Calculated properties

With r²SCAN, we obtain for CsZnTaTe4 [I-4] a cell volume per atom of 39.0 A^3/atom.
With derived from HSE06 and from r2SCAN's bands fitted to HSE06's (with spin-orbit coupling), we obtain for ScNaS2 [I41/amd] (temperature: 300, bands: hse06, carriers: holes, doping: 19) a theoretical band gap with SOC of 2.47 eV.
With r²SCAN, we obtain for HgSr2 [P4/mmm] a ΔHf of -0.40 eV per atom.
Calculations on Y20Al19B18 [P321] with r²SCAN yield a ΔHf of -0.53 eV per atom.
Calculations on TcTi2 [I4/mmm] with r²SCAN yield a r2SCAN resistivity of a square wire of width 8 nm at 300 K of 53.7 μΩ cm.
Calculations on HgCu2Sr2 [R-3m] (wavelength: 555, thickness: 10) with PBEsol, from the optical spectrum yield a plasma frequency ωp of the free electrons of 3.94 eV.
With GGA-PBEsol, we obtain for Mg2LaLi [P4/mmm] a cell volume per atom of 24.8 A^3/atom.
Calculations on Mn4SeS3 [P4/mmm] with r2SCAN+rVV10 yield a largest principal effective mass of holes of 1.86 m0, a vertical energy spacing from the valence band edge to the next band below of 0.10 eV, a smallest vertical gap to the next band up among states near the conduction band edge of 0.00 eV and a closest approach in energy of the top valence band to the next lower band around the VBM of 0.04 eV.
Calculations on PtMg2Sr [Cmcm] with PBEsol with the coupling to phonons yield a γ of 7.48 mJ/(mol K²).
With r2SCAN with the coupling to phonons, we obtain for In2PdTe3 [R-3m] a linear specific heat coefficient at the r2SCAN level of 13.21 mJ/(mol K²).
Calculations on Sn4Ga2Sr [Pm] with HSE yield a theoretical density of 5.56 g cm⁻³.
Calculations on HgMg2F6 [P-31m] with Boltzmann equation in r2SCAN yield a coherence fraction κC/(κP + κC) at 300 K from r2SCAN BTE calculations of 8 %, an orientationally averaged κ_lat at 300 K from r2SCAN of 4.5 W/m·K, a highest-to-lowest directional ratio of lattice thermal conductivity κl at 300 K obtained by solving the BTE with r2SCAN force constants of 1.28, a lowest principal lattice thermal conductivity at 300 K from the phonon Boltzmann equation with r2SCAN force constants of 3.79 W/m·K and a mean fractional phonon linewidth ⟨Γ/ω⟩ at T = 300 K from r²SCAN of 2.7 %.